With PBE, we obtain for VTaC₂ in P4/mmm, No. 123 an average volume per atom of 10.3 Å^3/atom.

Calculations on a neutral Bi-on-Sb antisite defect (Bi_Sb) in BiSbN₂F₂ in C2/c, No. 15 (24-atom cell, from the pure elements) with PBE+D3 (remark: doubtful: it includes the strain energy of another functional's geometry) yield a ΔE_f of 1.84 eV.

Calculations on a Zn-on-In substitution (Zn_In) (site 3 of 4) in In₄GaAs₂Sb₃ in Cm, No. 8 (1 in 12) with LDA (remark: doubtful: it includes the strain energy of another functional's geometry) yield a substitutional energy of 0.64 eV.

Calculations on a neutral Ga-on-In antisite defect (Ga_In) in ordered In₀.₂₅Ga₀.₇₅Sb in P4̄m2, No. 115 (32-atom cell, from the pure elements) with MACE-MPA-0 (machine-learned potential) yield a ΔE_f of -0.08 eV.

Calculations on an atomically thin sheet of BiSbTe₃ with PBE yield an E_f of -0.17 eV/atom.

Calculations on a Ni-on-Co substitution (Ni_Co) in ScCo₂Si₂ in I4/mmm, No. 139 (1 in 10) with PBE yield a near-Fermi-level density of states (DOS, window half-width ≈ 0.4 eV) of 0.561 states/eV per atom.

When Al2O3 (phase not stated) is measured, the electron affinity is 1.35 eV. Calculations on the (112̄0) facet of Al₂O₃ in R3m, No. 160 (9.1 Å film) with r²SCAN yield a CBM depth below vacuum of 2.85 eV.

With LDA, we obtain for a neutral Sr-on-Ti antisite defect (Sr_Ti) in cubic SrTiO₃ (35-atom cell) (remark: doubtful: the moment doesn't fit the electron count, so bands are partly filled on this k-mesh) a total magnetization of the cell of 1.859 Bohr magnetons and a maximum local spin moment of 0.101 Bohr magnetons.

With PBEsol, we obtain for LaMnAs in P4/nmm, No. 129 a softest optical mode frequency at q = 0 (negative if unstable) of 89.47 cm-1.

In experiments on InN (P63mc), the formation enthalpy is -4.8 kcal/mol, or -0.104 eV/atom (298 K). Calculations on hexagonal InN with PBEsol yield an E_f of -0.04 eV/atom.

When CoSi2 (Fm-3m) is measured, the formation enthalpy is -102.9 kJ/mol. Calculations on CaF2-type CoSi₂ with LDA (remark: doubtful: it includes the strain energy of another functional's geometry) yield an E_f of -0.51 eV/atom.

Calculations on a neutral In vacancy (site 2 of 2) in InSb-IV in Cmcm (24-atom cell) with BLYP yield a near-Fermi-level density of states (DOS, window half-width ≈ 0.4 eV) of 0.408 states/eV per atom.

Experiment gives InS (Pnnm) a formation enthalpy of -138.1 kJ/mol (298.15 K). Calculations on InS in P6₃/mmc, No. 194 with PET-OMAD-S+D3(BJ) (machine-learned potential) yield an E_f of -0.59 eV/atom.

Experimentally, TiC (Fm-3m) has a mean surface energy of 1.19 J/m² (polycrystal). Calculations on the (001) facet of rock-salt TiC in Fm3̄m, No. 225 (10.7 Å film) with r²SCAN yield a surface energy γ of 1.79 J m-2.

Calculations on Al₅InN₆ in C2/m, No. 12 with r²SCAN yield an E_f of -1.11 eV/atom.

With PBEsol, we obtain for a neutral missing As atom (v_As) (site 1 of 4) in ordered Ga₀.₇₅Al₀.₂₅As in P3m1, No. 156 (32-atom cell) (remark: doubtful: the moment doesn't fit the electron count, so bands are partly filled on this k-mesh) a computed E_gap (HOMO-LUMO) of 0.000 eV.

With PET-OMat-S (machine-learned potential), we obtain for a neutral missing N atom (v_N) (site 3 of 4) in ordered In₀.₂₅Ga₀.₇₅N in P3m1, No. 156 (32-atom cell, from the pure elements) a ΔE_f of 2.73 eV.

With PBEsol, we obtain for P substituting for Ge in SiGe in Pmna (under -3% of biaxial strain in the (001) plane, 25% P) a cell length a of 3.813 Å, a b-axis length of 7.626 Å, a c-axis lattice parameter of 5.572 Å, an average nearest-neighbor distance at the 4-coordinate dopant site of 2.357 Å and a relative change in volume per atom of -1.929 %.

With revPBE, we obtain for BaPbLaPO₆ in F4̄3m, No. 216 an average volume per atom of 14.3 Å^3/atom.

With LDA, we obtain for ScHfSi in P6₃/mmc, No. 194 a near-Fermi-level density of states (DOS, window half-width ≈ 0.4 eV) of 0.883 states/eV per atom.

With PBEsol, we obtain for the (100) facet of Sr₂RuNbO₆ in I4/m, No. 87 (5.6 Å film) a magnetic moment of 0.10 μB/atom.

With PBEsol, we obtain for the (001) surface of HfPdSi in Pnma (11.3 Å film) an electron work function of 3.96 eV.

Calculations on TiTaCN in R3m with PBEsol yield a cell length a of 3.064 Å, a c-axis lattice parameter of 15.07 Å, a theoretical density of 10.36 g/cm³, a ⟨d_NN⟩ of 2.149 Å and a minimum distance between any two atoms of 2.119 Å.

With PBEsol, we obtain for a neutral Te-on-Bi antisite (site 1 of 3) in a sheet of Bi3SbTe6 (20-atom cell) (remark: doubtful) an electron work function of 4.64 eV.